Calculated properties

Calculations on EuB2O3F2 (P2_1/c) with r2SCAN yield a crystallographic density D_x of 5.43 g cm⁻³, an energy above the convex hull of competing phases of 31 meV/atom and an E_coh of 6.21 eV per atom.

Calculations on TbIn4Te5 (R-3m) with r²SCAN+rVV10 yield a crystallographic density D_x of 6.65 g cm⁻³, an energy above the convex hull of competing phases of 61 meV/atom and a DOS at the Fermi level of 0.41 per eV per atom.

With r²SCAN+rVV10, we obtain for CoCrO4 (Cmcm) a heat of formation of -1.68 eV per atom.

With PBE linear response, Monte Carlo, we obtain for full-Heusler Co2HfSi (transition: Curie) a T_C (linear response) of 522 K.

With r²SCAN+U+rVV10 fit to orders, we obtain for Rb4Fe3Cl12 (I4/mmm) a spin-wave bandwidth from exchange constants fitted to magnetic orderings of 67 meV, a θ_CW (fit to energies of magnetic configurations) of -636 K and a magnon velocity from energy mapping of 32.0 km/s.

With r2SCAN, we obtain for Y2Co3Ni (C2/c) a crystallographic density D_x of 7.41 g cm⁻³, an energy above the convex hull of competing phases of 62 meV/atom, an E_coh of 4.66 eV per atom and a DOS at the Fermi level of 0.52 per eV per atom.

Calculations on Rb4PtGe4 (I-4) with PBE yield a volume per atom of 40.1 Å3/atom.

Calculations on Ba2TaMoO6 (P-6m2) with r2SCAN yield a crystallographic density D_x of 7.32 g cm⁻³, an energy above the convex hull of competing phases of 70 meV/atom and an E_coh of 6.39 eV per atom.